Computed values

Within r²SCAN, Ag$_{2}$F$_{7}$Mg$_{2}$ (Fd$\bar{3}$m) is found to have a plasma energy ħω_p of 0.48 eV, a square root of the mean-square Fermi velocity of 0.73 ×10⁵ m/s, a figure of merit ρ$_{0λ}$ of 194 ×10⁻¹⁶ Ω m² and a spin polarization P of the electric current of -100 %.
magnesium niobate (MgNb$_{2}$O$_{6}$) (Pbcn) was studied in r²SCAN, where its Nb 4d orbital occupancy per atom equals 2.5, its niobium 4d band centre (filled states only, valence band top at zero) equals -3.38 eV, its O 2p orbital occupancy per atom equals 4.9 and its oxygen 2p band centre (filled states only, valence band top at zero) equals -2.08 eV.
Within r2SCAN+rVV10, AgLiSe$_{2}$Tl$_{2}$ (Ibam) is found to have an energy separation between the two highest valence bands of 0.28 eV.
BaLa$_{2}$O$_{10}$Ti$_{3}$ (Cmcm) was studied in r²SCAN, where its band-gap shift per unit pressure equals -3.3 meV/GPa, its calculated bandgap volume deformation potential α$_{V}$ equals 0.43 eV, its calculated hydrostatic deformation potential of the lowest direct gap (dE/d ln V) equals 0.67 eV and its bulk modulus equals 132 GPa.
Within r²SCAN, Ge$_{4}$La$_{3}$Zn$_{2}$ (C2/m) is found to have a Ge 4s orbital occupancy per atom of 1.4, a barycentre of the filled part of the Ge 4s band referenced to the Fermi energy of -8.65 eV, a Ge 4p orbital occupancy per atom of 3.1 and a barycentre of the filled part of the Ge 4p band referenced to the Fermi energy of -2.63 eV.
Within r²SCAN, Fe$_{4}$InZr (F$\bar{4}$3m) is found to have a Fermi-level density of states of 1.04 per eV per atom.
CuIrLa$_{2}$O$_{6}$ (C2/m) was studied in r2SCAN shifted to the HSE06 gap, where its n (λ = 589 nm, E at 49° to a) equals 2.38, its refractive index at 589 nm at 16° to the c axis equals 3.26 and its RI at 589 nm (along b) equals 3.71.
Within r2SCAN+rVV10, HgBrCl (P21/m) is found to have an average Bader volume of Hg of 22.5 Å^3, an average Bader volume of Br of 34.9 Å^3 and an average Bader volume of Cl of 31.0 Å^3.
bismuth-II was studied in r2SCAN+rVV10, where its formation energy equals 0.07 eV/atom.
Within r²SCAN, GaRu$_{2}$Sc$_{3}$ (P4/mmm) is found to have a formation energy of -0.68 eV/atom.
Ga$_{3}$Pt$_{4}$Sr$_{2}$Zn (P$\bar{4}$m2) was studied in r²SCAN, where its distance between the nearest platinum and gallium atoms equals 2.52 Å, its distance between the nearest platinum and zinc atoms equals 2.57 Å and its distance between the nearest strontium and platinum atoms equals 3.33 Å.
Rb$_{3}$Se$_{3}$TeV (R3m) was studied in r2SCAN+rVV10, where its Te 5p orbital occupancy per atom equals 4.9, its tellurium 5p band centre (filled states only, valence band top at zero) equals -1.03 eV, its Se 4p orbital occupancy per atom equals 4.8 and its selenium 4p band centre (filled states only, valence band top at zero) equals -1.50 eV.
AgC$_{3}$N$_{2}$H$_{6}$S (P$\bar{1}$) was studied in r2SCAN with spin–orbit coupling, where its energy separation of the spin-split valence bands equals 0.00 meV, its valence-band spin-splitting constant equals 0.00 eV Å, its conduction-band spin splitting Δ$_{c}$ equals 0.00 meV and its spin-splitting strength α in the conduction band equals 0.00 eV Å.
Within r2SCAN+U+rVV10, Br$_{4}$Cs$_{2}$Ti (I4/mmm) is found to have an average electron effective mass of 5.00 m_e.
Within r2SCAN shifted to the HSE06 gap, B$_{10}$CdLa$_{2}$O$_{19}$ (C2) is found to have a direct absorption onset at α = 1 μm⁻¹ of 6.72 eV, a calculated offset of the absorption onset above the band gap of 0.06 eV, a direct absorption onset at α = 10 μm⁻¹ of 6.90 eV, a direct absorption coefficient at 589 nm of 0.00 per μm and a photovoltaic efficiency limit of a 0.5 μm film from direct optical transitions of 0.0 %.
Within HSE06, C11H17NO (C2) is found to have a calculated energy band gap of 5.04 eV.